DFT results

| Compound | System | Theory | Remark | Result |
|---|---|---|---|---|
| bare Pt(111) | etch step SF6(g) → 3 F (each on 1 Pt) + SF3 (near the surface, with no covalent bond to it), where the SF3 is held as a cation (SF6 breaking its S-F bond), 1.07 nm² cell | r2SCAN+rVV10 | a structure isn't fully relaxed | transition-state Bader charge of the reacting S atom 3.05 e; transition-state Bader charge of the reacting F atom -0.56 e |
| clean W(110) | reaction EtSH → SEt* + H* (dissociative adsorption), A = 1.13 nm² per surface cell | r2SCAN+rVV10 | - | transition-state Bader charge of the reacting S atom -0.41 e; transition-state Bader charge of the reacting H atom -0.06 e |
| amorphous MoO3 with 4.1 OH per nm² (a model of molybdenum's native oxide) | reaction [C4H9S]* + MoCl5 → Cl* + [C4H9S]MoCl4 at a full inhibitor layer of butanethiol (bound by BuSH + OH* → C4H9S* + H2O; 4.1 per nm²), less one molecule per cell,, 1.46 nm² cell | r2SCAN+rVV10 | one patch of a glass that a learned potential made | transition-state Bader charge of the reacting S atom -0.43 e; transition-state Bader charge of the reacting Cl atom -0.58 e |
| adsorbate-free RuAl(110) | etch step SF6(g) → F (on 1 Al) + SF5 (on 2 Ru), where the SF5 is held only through its F, with no bond from its S to the surface (SF6 breaking its S-F bond), surface area of 1.00 nm² per cell | r2SCAN+rVV10 | r2SCAN+rVV10's magnetism here may be an artefact | transition-state Bader charge of the reacting S atom 3.38 e; transition-state Bader charge of the reacting F atom -0.65 e |
| non-crystalline Al2O3 with 7.2 surface OH groups per square nanometer | reaction [C8H17S]* + Mo(CO)6 → [C8H17S]Mo(CO)5* + CO at a full inhibitor layer of 1-octanethiol (bound by OctSH + OH* → C8H17S* + H2O; 4.5 per nm²), A = 1.11 nm² per cell | r2SCAN+rVV10 | an unconfirmed saddle; one patch of a glass that a learned potential made; the slab has a lower form | transition-state Bader charge of the reacting S atom -0.72 e; transition-state Bader charge of the reacting Mo atom 1.45 e; transition-state Bader charge of the reacting C atom 1.06 e |